wurtzite zinc oxide, defect pair of an aluminum-for-zinc substitution and a zinc vacancy, charge +1, spin 1, about Cs symmetry, nucleus: Zn with 4 O at 1.94 to 2.00 Å, 2.0 Å from the atom with the most spin, mean of 2 alike, the lower in isotropic coupling's size of 2 such
functional: HSE06
remark: the isotropic part lacks core polarization
isotropic ⁶⁷Zn hyperfine coupling a: -9.32 MHz
axial ⁶⁷Zn hyperfine coupling b (A∥ = a + 2b): -0.88 MHz